{"formula": "low-density amorphous structure of InGaZnO₄ at 4.75 grams per cubic centimetre", "case": "O atom (bonded to 2 In and 1 Ga; 3.90 Å from the defect) at an O vacancy (charge +2; the missing O was bonded to 3 In; nearest metals In at 2.4 Å, In at 2.6 Å, In at 2.9 Å, Zn at 3.1 Å and In at 4.0 Å)", "xc": "LAK on r2SCAN geometries", "remark": "such values missed their lab check; a learned potential made the glass", "C_Q(¹⁷O) [MHz]": 3.74}